Simulation summary

Formula & Space group & Theory & Result \\
\hline
Mg8PdSn2 & Immm & DFT (r2SCAN) & bare intraband plasma frequency ħω_p 4.38 eV; unscreened plasma energy (minimum over polarisation directions) 3.64 eV; energy of the lowest plasmon mode 12.11 eV; −ε$_1$/ε$_2$ at 633 nm 0.29; solar absorptance α$_s$ (opaque) 33 %; visible light transmittance of a 10 nm film 11 % \\
Pd$_4$Pt$_4$Au & I4/mmm, tetragonal & DFT (r2SCAN) & bare intraband plasma frequency ħω_p 6.20 eV; unscreened plasma energy (minimum over polarisation directions) 6.07 eV; −ε$_1$/ε$_2$ at 633 nm 0.90; solar absorptance α$_s$ (opaque) 24 %; visible light transmittance of a 10 nm film 21 %; bandwidth of hyperbolic dispersion 0.00 eV \\
SrPdAu$_{11}$ & C2/m, monoclinic & DFT (r2SCAN) & bare intraband plasma frequency ħω_p 5.12 eV; unscreened plasma energy (minimum over polarisation directions) 4.08 eV; −ε$_1$/ε$_2$ at 633 nm 0.63; solar absorptance α$_s$ (opaque) 34 %; visible light transmittance of a 10 nm film 35 %; bandwidth of hyperbolic dispersion 0.00 eV \\
Cs$_2$OsP$_2$ & Ibam, orthorhombic & r²SCAN+rVV10 & bare intraband plasma frequency ħω_p 2.19 eV; unscreened plasma energy (minimum over polarisation directions) 0.68 eV; energy of the lowest plasmon mode 5.49 eV; solar absorptance α$_s$ (opaque) 73 %; visible light transmittance of a 10 nm film 67 %; bandwidth of hyperbolic dispersion 0.62 eV \\
Sr$_2$Rh$_3$PtAs$_4$ & P-4m2, tetragonal & DFT (r2SCAN) & bare intraband plasma frequency ħω_p 4.22 eV; unscreened plasma energy (minimum over polarisation directions) 2.65 eV; energy of the lowest plasmon mode 16.38 eV; −ε$_1$/ε$_2$ at 633 nm 0.35; solar absorptance α$_s$ (opaque) 42 %; visible light transmittance of a 10 nm film 42 % \\
Ti10NiSb5 & I422 & DFT (r2SCAN) & bare intraband plasma frequency ħω_p 1.99 eV; unscreened plasma energy (minimum over polarisation directions) 1.36 eV; energy of the lowest plasmon mode 17.89 eV; solar absorptance α$_s$ (opaque) 46 %; visible light transmittance of a 10 nm film 32 %; bandwidth of hyperbolic dispersion 0.00 eV \\
Ag3In2SbSe6 & P-3m1 & DFT (r2SCAN) & bare intraband plasma frequency ħω_p 1.73 eV; unscreened plasma energy (minimum over polarisation directions) 0.86 eV; energy of the lowest plasmon mode 15.19 eV; onset of interband transitions 0.38 eV; solar absorptance α$_s$ (opaque) 57 %; visible light transmittance of a 10 nm film 30 % \\
SrIrPdGa2 & I-4m2 & DFT (r2SCAN) & bare intraband plasma frequency ħω_p 4.23 eV; unscreened plasma energy (minimum over polarisation directions) 3.73 eV; energy of the lowest plasmon mode 6.35 eV; −ε$_1$/ε$_2$ at 633 nm 0.26; solar absorptance α$_s$ (opaque) 41 %; visible light transmittance of a 10 nm film 28 % \\
YCoGe$_3$ & Cmmm, orthorhombic & DFT (r2SCAN) & bare intraband plasma frequency ħω_p 3.72 eV; unscreened plasma energy (minimum over polarisation directions) 2.96 eV; energy of the lowest plasmon mode 16.94 eV; solar absorptance α$_s$ (opaque) 50 %; visible light transmittance of a 10 nm film 25 %; bandwidth of hyperbolic dispersion 0.00 eV \\
Ru$_2$ZrAl & P4/mmm, tetragonal & DFT (r2SCAN) & bare intraband plasma frequency ħω_p 5.31 eV; unscreened plasma energy (minimum over polarisation directions) 4.81 eV; energy of the lowest plasmon mode 15.81 eV; solar absorptance α$_s$ (opaque) 49 %; visible light transmittance of a 10 nm film 27 %; bandwidth of hyperbolic dispersion 0.00 eV \\
Pd$_8$Pt$_2$Sb & C2/m, monoclinic & DFT (r2SCAN) & bare intraband plasma frequency ħω_p 3.62 eV; unscreened plasma energy (minimum over polarisation directions) 3.21 eV; energy of the lowest plasmon mode 21.83 eV; −ε$_1$/ε$_2$ at 633 nm 0.67; solar absorptance α$_s$ (opaque) 28 %; visible light transmittance of a 10 nm film 22 % \\
Pd2Zn3Al & C2/c & DFT (r2SCAN) & bare intraband plasma frequency ħω_p 6.37 eV; unscreened plasma energy (minimum over polarisation directions) 4.92 eV; energy of the lowest plasmon mode 15.55 eV; −ε$_1$/ε$_2$ at 633 nm 0.58; solar absorptance α$_s$ (opaque) 33 %; visible light transmittance of a 10 nm film 30 % \\
Y$_4$BiTeSe$_2$ & P2/m, monoclinic & r²SCAN+rVV10 & bare intraband plasma frequency ħω_p 3.48 eV; unscreened plasma energy (minimum over polarisation directions) 2.83 eV; energy of the lowest plasmon mode 15.73 eV; solar absorptance α$_s$ (opaque) 54 %; visible light transmittance of a 10 nm film 54 %; bandwidth of hyperbolic dispersion 0.44 eV \\
Mg$_4$CuGa$_5$ & I4, tetragonal & DFT (r2SCAN) & bare intraband plasma frequency ħω_p 4.21 eV; unscreened plasma energy (minimum over polarisation directions) 4.13 eV; energy of the lowest plasmon mode 13.17 eV; −ε$_1$/ε$_2$ at 633 nm 0.19; solar absorptance α$_s$ (opaque) 33 %; visible light transmittance of a 10 nm film 11 % \\
Zr2Ni3Si5 & Ibam & DFT (r2SCAN) & bare intraband plasma frequency ħω_p 2.49 eV; energy of the lowest plasmon mode 19.09 eV; solar absorptance α$_s$ (opaque) 44 %; visible light transmittance of a 10 nm film 23 %; bandwidth of hyperbolic dispersion 0.00 eV; avg. Im ε$_{inter}$ for λ from 800 to 2500 nm 42 \\
Ca2Ni3GaSi4 & P-4m2 & DFT (r2SCAN) & bare intraband plasma frequency ħω_p 5.02 eV; unscreened plasma energy (minimum over polarisation directions) 3.77 eV; energy of the lowest plasmon mode 16.33 eV; −ε$_1$/ε$_2$ at 633 nm 0.17; solar absorptance α$_s$ (opaque) 41 %; visible light transmittance of a 10 nm film 38 % \\